Calculated properties

Within r2SCAN on r2SCAN+rVV10 geometries, a freestanding (011)-oriented HfO2 thin film 8 cation layers thick, cut from the ferroelectric orthorhombic Pca2_1 phase (P ∥ c, 4 H2O(ads) per face and 1 H⁺ transferred (+ face → − face) per 37 Å² cell) (remark: not checked against measurements; the bare film is only metastable) is found to have an energy change from the bare film (per cell, taking up H2O, negative if favorable) of -10.919 eV.

Within RPBE-D3//r2SCAN+rVV10, SiH2Cl2 on GaN(0001) with H bonded to the outermost Ga layer, one free Ga site per four (coverage 0.95 per nm², reacted: split into SiH2Cl (on Ga and H) and Cl (on Ga), 1 Si-Cl bond opened) (remark: not checked against measurements; the slab has an unscreened polarization field; other products may be lower) is found to have a reactive adsorption energy from the gas (negative if exothermic) of -1.06 eV.

Within CCSD(T)//ωB97X-D3(BJ), gaseous InCpCl2 (name: dichloro(cyclopentadienyl)indium) (remark: not checked against measurements) is found to have a vertical ionization energy of 9.20 eV, an adiabatic ionization energy (the cation is rearranged) of 8.56 eV, a vertical electron affinity of 0.55 eV, an adiabatic electron affinity (the anion is rearranged) of 1.98 eV and an anion vertical detachment energy (the anion is rearranged) of 3.29 eV.

Within r2SCAN on HSE06 geometries, the zirconium–carbon complex (Zr_Al–C_O) in α-alumina (charge 0, spin 1/2, about C1 symmetry, nucleus: C with 3 Al at 1.92 to 2.01 Å and 1 Zr at 2.04 Å, part of the defect and with the most spin) is found to have a net spin on the atom (in its Voronoi cell) of 0.733 electrons.

Within harmonic transition-state theory on rev-vdW-DF2, surface SiH3SiH2 splitting into SiH3 and SiH2, all adsorbed, on Ru/Si-terminated CsCl-type RuSi(110) precovered with 8.2 Si per nm² (supercell area of 0.97 nm²) (remark: this method missed its lab check on clean surfaces' barriers; the surface itself rearranges; an adsorbed state may be short-lived) is found to have a log10 of the forward rate constant in s⁻¹ (200 °C) of 9.6, a log10 of the forward rate constant in s⁻¹ (300 °C) of 9.8 and a log10 of the forward rate constant in s⁻¹ (400 °C) of 10.0.

Within r2SCAN on r2SCAN+rVV10 geometries, one Ar atom in a-Na2Si2O5 (at one cell's bottleneck, in a ring of 2 Na, 4 Si and 6 O atoms, centred 2.13 Å from the nearest atom of the undisturbed glass, closest contact Ar to Na 2.53 Å) (remark: not checked against measurements; a learned potential made the glass; bonds of the glass change) is found to have a barrier to permeation (highest point of the easiest path through the glass, relative to the free gas) of 1.90 eV and a barrier to diffusion (highest point of the easiest path through the glass, relative to the lowest site) of 1.39 eV.

the gas-phase proton-transfer reaction SiHCl(OCH3)2 + CH3OH → SiH(OCH3)3 + HCl was studied in transition-state theory with Eckart tunneling on r2SCAN-D4//ωB97X-D3(BJ) (remark: the same calculation in ωB97M-V missed its lab check on rates), where its log10 of the rate constant in cm³ molecule⁻¹ s⁻¹ (100 °C, high-pressure limit) equals -21.8, its log10 of the rate constant in cm³ molecule⁻¹ s⁻¹ (200 °C, high-pressure limit) equals -20.4, its log10 of the rate constant in cm³ molecule⁻¹ s⁻¹ (300 °C, high-pressure limit) equals -19.4 and its log10 of the rate constant in cm³ molecule⁻¹ s⁻¹ (400 °C, high-pressure limit) equals -18.7.

An O atom (neighbours In at 2.14 Å (which has 5 O), In at 2.15 Å (5 O), In at 2.26 Å (6 O), In at 2.40 Å (5 O); 2.37 Å from the defect) at an O vacancy (charge +2; the missing O was bonded to 4 In; nearest metals In at 2.1 Å, In at 2.2 Å, In at 2.5 Å, In at 2.6 Å and Zn at 3.4 Å) in amorphous indium gallium zinc oxide with an atomic ratio of In:Ga:Zn = 10:1:1 (spectral broadening 1 eV, measured ZnO peak used as the energy calibration standard) was studied in r2SCAN with a full core hole (remark: not checked against measurements; a learned potential made the glass), where its peak cross-section of the O K-edge absorption (1st of 3 peaks) equals 1.01 Mb, its peak cross-section of the O K-edge absorption (2nd of 3 peaks) equals 0.75 Mb and its peak cross-section of the O K-edge absorption (3rd of 3 peaks) equals 0.38 Mb.

Within r2SCAN-D4/SMD//B3LYP-D4 with 12 explicit outer waters, the formation of the [Cd(C2O4)(OH)(H2O)3]⁻ anion by H⁺ release from aqueous [Cd(C2O4)(H2O)4] (ligand, in any protonation state: oxalate) (remark: the same calculation in ωB97M-V/SMD missed its lab check; the method's mean absolute error on like measurements is 2.6 log units) is found to have a pKa at 25 °C of 8.9.

the reaction Rh(EtCp)(cod)* + O* → Rh(cyclo[C(CHCH3)CHCHCHCH])(cod)* + OH* on Rh(211) precovered with 7.9 O per nm² (1.78 nm² cell, cod: 1,5-cyclooctadiene) was studied in optB88-vdW//rev-vdW-DF2 (remark: the same calculation in rev-vdW-DF2 missed its lab check on clean surfaces' barriers; the layer rearranges into a higher form than its reference, and a lower one may exist), where its activation barrier from the separately adsorbed reactants equals 1.48 eV.

Within HSE06 + one-dimensional multiphonon theory, B on Si's site in HfSiO4 (I41/amd) (net spin 1 μB at charge 0 and 0 μB at charge -1) (remark: the carrier moves to other atoms on the way, and a lower barrier may exist; near or past the s-wave limit, so it only shows fast capture; such values missed their lab check badly, and real capture can be far faster) is found to have a direct multiphonon capture cross-section at 300 K (hole capture at charge -1) of 8e-13 cm², a direct multiphonon capture cross-section at 150 K (hole capture at charge -1) of 1.5e-12 cm², a direct multiphonon capture cross-section at 450 K (hole capture at charge -1) of 5.5e-13 cm², a direct multiphonon capture coefficient at 300 K (hole capture at charge -1) of 5e-06 cm³/s and an activation energy of the capture cross-section near 300 K (hole capture at charge -1) of -0.02 eV.

The band of the antisymmetric N-H stretch of weakly hydrogen-bonded NH2 bonded to Si (one mode per cell) at the reacting site after the step N-H* + HfCl4 → N-HfCl3* + HCl on β-Si3N4(10-10) with surface densities of 4.5 nm⁻² for NH2 and 4.5 nm⁻² for NH (1.3 nm² surface cell) was studied in PBEsol (remark: not checked against measurements; the product may have lower forms), where its infrared intensity (per cell, field normal to the surface) equals 0.0 km/mol.

Within DD-r2SCAN, the vacancy–zirconium complex (V_O–Zr_Si) in alpha-quartz silica (M_tot = 0 μ_B at q = +2, M_tot = 1 μ_B at q = +1, metastable state at q = +2) (remark: one charge is never the lowest (negative U)) is found to have a mass-weighted displacement ΔQ between the charge states (+2/+1) of 9.21 amu^½ Å and a largest displacement of an atom between the charge states (+2/+1) of 1.18 Å.

Within r²SCAN, a free-standing (110) slab, 0.21 nm thick, of osmium monosilicide (Pm-3m, no. 221) (1-atomic-layer slab, [001] transport direction, 300 K) (remark: not checked against measurements; magnetic here, unlike the bulk, perhaps spuriously) is found to have a ballistic conductance per width (Fermi level shifted by -0.2 eV) of 3.04 G₀/nm, a ballistic conductance per width (Fermi level shifted by -0.1 eV) of 3.02 G₀/nm, a ballistic conductance per width (Fermi level shifted by +0.1 eV) of 3.52 G₀/nm and a ballistic conductance per width (Fermi level shifted by +0.2 eV) of 3.73 G₀/nm.

An H atom (of a hydroxyl; nearest O at 0.979 and 2.01 Å; its O has Ga at 2.04 Å (which has 5 O), Zn at 2.08 Å (4 O)) at interstitial H (charge +1; as a hydroxyl; nearest metals Ga at 2.4 Å, Zn at 2.5 Å, Zn at 2.6 Å, Zn at 2.8 Å and Ga at 2.9 Å) in gallium zinc oxide (amorphous, 1 Ga per 2 Zn) was studied in HSE06 on r2SCAN geometries (remark: such values missed their lab check, which had only other elements; a learned potential made the glass; includes a lasting rearrangement of the glass), where its quadrupole coupling C_Q of ²H equals 0.256 MHz and its field-gradient asymmetry η equals 0.07.

a shorted capacitor of polar (Pca21) Hf0.5Zr0.5O2 (001) between Ti-ended TiN(111) electrodes (8 cation planes thick, ordered alloy, rock-salt TiN strained to fit the film, abrupt single-domain model, polarization counted from cubic fluorite, with Mo in place of the metal of the electrode's first plane at its top interface, polarized away from the top interface) was studied in RPBE on r2SCAN+rVV10 geometries (remark: not checked against measurements; the film became distorted at an interface), where its out-of-plane electric field in the film (negative if it opposes the polarization) equals -5.1 MV/cm.

Within ωB97M-V//r2SCAN+rVV10, the reaction Zr* + 4 F* + 2 Ga(NMe2)3(g) → Zr vacancy + ZrF2(NMe2)2(g) + 2 GaF(NMe2)2(g) at a top Zr atom (originally bonded to 6 F) on (-111)-oriented β-ZrF4 surface (1.80 nm² supercell) (remark: r2SCAN+rVV10 missed its lab check on which materials etch) is found to have an overall reaction energy per atom removed of 3.69 eV.

Within PBEsol on rescaled r2SCAN geometries, a free-standing (111) slab, 0.87 nm thick, of titanium disilicide (Fddd, no. 70) (a < b < c setting, 14 atomic layers, Si-terminated on both faces with the cut 0.28 Å above the next Si layer, ordered Cl adlayer of 4.4 atoms/nm² on the top face, 300 K, current along [10-1]) (remark: not checked against measurements; for the clean film: partly reconstructed from the ideal cut) is found to have a ratio to the clean film's ballistic conductance (along the same crystal direction) of 0.886.

Within HSE06 ΔSCF, an O atom (bonded to 3 Al at 1.80 to 1.90 Å; 1.4 Å from the defect's centre; 4.7 Å into the amorphous Al2O3 from the interface) at an O vacancy (charge +2; 4.3 Å into the amorphous Al2O3 from the interface) in a stack of Al2O3 on (001) silicon (remark: atoms' shifts narrowly missed their lab check; one small model of the interface; includes a wider rearrangement of the stack; an unsure alignment) is found to have a core-level O 1s binding-energy shift (relative to the same atom without the defect) of 0.97 eV.

Scandium on the zinc site (Sc_Zn) in sphalerite (zinc sulfide) (in the q = +1 charge state) was studied in r²SCAN, where its Bader charge of S (mean over 4 atoms 2.4 Å from the defect's centre) equals -1.05 e and its Bader charge of Zn (mean over 11 atoms 3.9 Å from the defect's centre) equals 0.94 e.

Hf(cyclo[CCHCHCHCH])CpCl2 adsorbed on Hf/N-terminated HfN(100) was studied in optB88-vdW//rev-vdW-DF2 (remark: the same calculation in rev-vdW-DF2 missed its lab check), where its formation energy (against Hf(s), CH4(g), HCl(g) and H2(g)) equals 3.09 eV.

Within optB88-vdW//rev-vdW-DF2, the surface reaction HCOOH(ads) → COOH(ads) + H(ads) on Cp-covered Ru(0001) (1.3 Cp nm⁻²) (supercell area of 1.59 nm²) (remark: not checked against measurements) is found to have a reaction energy (each species adsorbed separately) of -0.76 eV.

Within r2SCAN+rVV10, a vacuum-separated Hf0.5Zr0.5O2 (211) slab containing 5 cation planes and constructed from the antipolar orthorhombic structure (space group Pbca) (layered order with alternate Hf and Zr planes, 10.0 × 5.2 × 5.1 Å reference cell for indices, +3% biaxial lattice strain, no surface passivation) (remark: not checked against measurements; it may have no barrier to the lower form; only metastable) is found to have a mean bond length of O bound to 2 cations (at the face with the higher vacuum level) of 2.01 Å, a mean Bader charge of O bound to 2 cations (at the face with the higher vacuum level) of -1.27 e, a mean bond length of O bound to 3 cations (at the face with the higher vacuum level) of 2.15 Å, a mean Bader charge of O bound to 3 cations (at the face with the higher vacuum level) of -1.34 e, a mean bond length of O bound to 4 cations (at the face with the higher vacuum level) of 2.22 Å and a mean Bader charge of O bound to 4 cations (at the face with the higher vacuum level) of -1.35 e.

Within LAK with a full core hole on r2SCAN geometries, an O atom (neighbours Ga at 1.82 Å (which has 4 O), In at 2.12 Å (6 O), In at 2.15 Å (6 O)) in amorphous In-Ga oxide (In:Ga = 1:2) (defect-free, quenched sample 6, 1 eV broadening, energy scale calibrated to ZnO's measured peak) (remark: such values missed their lab check; a learned potential made the glass) is found to have an onset of the O K-edge absorption (where the cross-section reaches 0.25 Mb) of 531.77 eV, a centroid of the O K-edge absorption (over 528 to 548 eV) of 538.82 eV, a peak energy of the O K-edge absorption (1st of 4 peaks) of 533.6 eV, a peak energy of the O K-edge absorption (2nd of 4 peaks) of 537.7 eV, a peak energy of the O K-edge absorption (3rd of 4 peaks) of 541.2 eV and a peak energy of the O K-edge absorption (4th of 4 peaks) of 543.4 eV.